According to r2SCAN+rVV10, the etch step (*Si)3SiCl + HF(g) → (*Si)2SiClF + *SiH (HF breaking the Si-Si back bond) on Si(111):Cl with one Cl per top Si (in-plane supercell area: 1.15 nm2) (remark: not checked against measurements; other bonds change too) has a reaction energy (from the separated reactants to the product) of 0.16 eV.

At the RPBE//rev-vdW-DF2 level, CH$_{3}$CH$_{2}$CH$_{2}$CH$_{2}$* → CH$_{3}$CH$_{2}$CH$_{2}$CH* + H* on Ir(111) (remark: not checked against measurements) shows a reaction energy (each species adsorbed separately) of -0.15 eV.

At the r2SCAN+rVV10 level, the reaction MoO2Cl2 → MoO2Cl* + Cl* at a full inhibitor layer of ethanol (bound by EtOH → C2H5O* + ½ H2; 5.9 per nm²) on clean Mo(110) (1.54 nm² periodic slab model) (remark: not checked against measurements; the inhibitors move aside, over an unknown barrier) shows a reaction energy (from the separated reactants to the adsorbed products) of -3.38 eV.

According to RPBE//rev-vdW-DF2, CH$_{3}$NC(CH$_{3}$)NCH$_{2}$ ligand loss from Ni(CH$_{3}$NC(CH$_{3}$)NCH$_{2}$)(Me-amd)* to give Ni(Me-amd)* and CH$_{3}$NC(CH$_{3}$)NCH$_{2}$* on the Ni/Si termination of NiSi(111) (Me-amd: N,N'-dimethylacetamidinate) (remark: this method puts whole depositions too far uphill) has a reaction energy (each species adsorbed separately) of -0.57 eV.

According to r2SCAN+rVV10//rev-vdW-DF2, the reaction CHCHCHCHC* → CHCHCH* + CHC* on Al/Ni-terminated NiAl(110) (remark: not checked against measurements) has a reaction energy (each species adsorbed separately) of 0.44 eV.

At the rev-vdW-DF2 level, the reaction CH3C(C)CHC(C)CH* → CH3C(C)CHC(C)C* + H* on Ru(0001) (remark: not checked against measurements) shows a reaction energy (each species adsorbed separately) of -0.01 eV.

At the r2SCAN+rVV10//rev-vdW-DF2 level, CH$_{2}$CC* → CHCC* + H* on W(110) (remark: not checked against measurements) shows a reaction energy (each species adsorbed separately) of -0.48 eV.

According to RPBE//rev-vdW-DF2, decomposition of adsorbed CHCHCHC to adsorbed CHCHC and adsorbed CH on Co/Si-terminated CoSi(100) (remark: not checked against measurements) has a reaction energy (each species adsorbed separately) of 0.50 eV.